Calculated properties

compound & symmetry & system & theory & result \\
\hline
PbSnNb2S4 & P3m1 & - & r2SCAN+rVV10 & formation energy from the elements -0.99 eV per atom \\
orthorhombic Sc₂Ti₃Ge₄ & Pnma, no. 62 & (101)-oriented surface & DFT (r2SCAN) & surface energy γ 1.55 J/m^2 \\
Ta6CN2 & P-31m & (0001) surface & DFT (r2SCAN) & work function Φ 4.80 eV \\
triclinic TlGe₂₃Si₁₁O₆₈(AsO₄) & P1, no. 1 & - & DFT (r2SCAN) & calculated density 3.48 g/cm3; energy relative to competing phases 90 meV/atom; E_coh 5.30 eV per atom \\